thortveitite-type Cd2V2O7, (021) facet by DFT (r2SCAN) → surface energy per unit area 0.7 J m-2
La3ZnO (Cmcm, #63), (150) facet by r²SCAN+rVV10 → surface energy per unit area 1.0 J m-2
LaPtAl3 (I4mm, #107), (112) facet by DFT (r2SCAN) → surface energy per unit area 1.3 J m-2
SrSiO3 (Pm-3m), (210) surface by DFT (r2SCAN) → surface energy per unit area 0.6 J m-2
Ba3Zn5In2O11 (F-43m), (311) surface by DFT (r2SCAN) (remark: may be polar) → surface energy per unit area 1.2 J m-2
Mg2In2Te5 (P-3m1, #164), (0001) facet by DFT (r2SCAN) → surface energy per unit area 0.0 J m-2
SmPdSn (Pnma, #62), (210) facet by DFT (r2SCAN) → surface energy per unit area 1.1 J m-2
Sr3CaS4 (Cmmm, #65), (201) facet by DFT (r2SCAN) → surface energy per unit area 0.5 J m-2
YPt2B (P6222), (10-11) surface by DFT (r2SCAN) → surface energy per unit area 1.8 J m-2
Bi4O3(BO3)2 (P2_1/c, #14), (10-1) facet by DFT (r2SCAN) → surface energy per unit area 0.5 J m-2
PdAu (R-3m), (02-21) surface by RPBE → surface energy per unit area 0.9 J m-2
Sn15SiH64 (P1, #1), (1-10) facet by r²SCAN+rVV10 → surface energy per unit area 0.1 J m-2
TbAl2Si2 (P-3m1), (10-12) surface by DFT (r2SCAN) → surface energy per unit area 0.9 J m-2
ScCo3C (Pm-3m, #221), (111) facet by r²SCAN+rVV10 → surface energy per unit area 2.6 J m-2
CdIn4As4Se (R3m, #160), (11-20) facet by DFT (r2SCAN) → surface energy per unit area 0.5 J m-2
SrPd2Bi2 (P2_1/m, #11), (100) facet by r²SCAN+rVV10 → surface energy per unit area 0.8 J m-2
Ca35AuN12Te18 (P1, #1), (110) facet by r²SCAN+rVV10 → surface energy per unit area 0.7 J m-2
HfZrIr (Fmmm), (011) surface by DFT (r2SCAN) → surface energy per unit area 2.1 J m-2
Ba2YInSe5 (Cmc2_1, #36), (010) facet by DFT (r2SCAN) → surface energy per unit area 0.4 J m-2
TaNb8 (I4/mmm, #139), (100) facet by DFT (r2SCAN) → surface energy per unit area 2.4 J m-2
MnRhAs (P-62m), (11-20) surface by DFT (r2SCAN) → surface energy per unit area 1.3 J m-2
Mg3Ga2Ge3 (Pnma, #62), (001) facet by DFT (r2SCAN) → surface energy per unit area 0.7 J m-2
LaZnGa3 (I4mm, #107), (112) facet by DFT (r2SCAN) → surface energy per unit area 0.8 J m-2
Li2CuSb (F-43m, #216), (221) facet by r²SCAN+rVV10 (remark: may be polar) → surface energy per unit area 0.7 J m-2
Mg4Ga8Sn4AsN15 (Cm, #8), (10-1) facet by DFT (r2SCAN) (remark: may be polar) → surface energy per unit area 1.5 J m-2
ZnMn2Te4 (Fd-3m, #227), (210) facet by DFT (r2SCAN) → surface energy per unit area 0.4 J m-2
Ba8In6O17 (C2/m, #12), (11-1) facet by DFT (r2SCAN) (remark: perhaps lowered by a distortion) → surface energy per unit area 0.7 J m-2
Mo2Fe3Si (P6_3/mmc, #194), (10-12) facet by DFT (r2SCAN) → surface energy per unit area 3.0 J m-2
Ti6PtSb (Pm-3, #200), (110) facet by DFT-PBEsol → surface energy per unit area 2.2 J m-2
LaPt4Ga6 (P-6m2), (20-21) surface by r²SCAN+rVV10 → surface energy per unit area 1.4 J m-2
AgCu2SbTe4 (I-42m, #121), (110) facet by r²SCAN+rVV10 → surface energy per unit area 0.4 J m-2
Eu3InO (Pm-3m, #221), (211) facet by DFT (r2SCAN) → surface energy per unit area 0.8 J m-2